Simulation summary

bare NiSi(010), in the setting Pnma, whose b is the shortest axis, surface Ni atom (bonded to 4 Si, and to Cl of the adsorbate; 0.3 Å above the adsorbate-free surface's top heavy atom; one of 2 alike) beside reacted SnCl4 (split into Cl2Sn (on Ni and Si) and 2 × Cl (on Si)), coverage 0.89 per nm²
functional: r²SCAN+rVV10
remark: the thin slab distorts; the surface is metastable, as it has a lower form; other products may be lower
shortest Ni–Si bond length: 2.21 angstrom
distance from Ni to its farthest bonded Si neighbor: 2.36 angstrom
surface–adsorbate Ni–Cl bond length: 2.29 angstrom